Simulation summary

Compound, System, Functional, Remark, Ir 4f7/2 core-level binding energy relative to EF (calibrated against one experimental peak) [eV], Ir 4f7/2 BE shift from the substrate signal [eV]
bare Ir(111) surface, "Ir atom (bonded to 5 C, and to 3 Ir of the surface) of intact adsorbed (1,3-cyclohexadiene)(methylcyclopentadienyl)iridium, surface coverage 0.98 nm⁻²", PBEsol ΔSCF on r²SCAN+rVV10 geometries, "its lab check passed, but had no case like this; partly dissociated, with a bond stretched by over 18%; less sure for a transition metal in a compound", 60.78, -0.02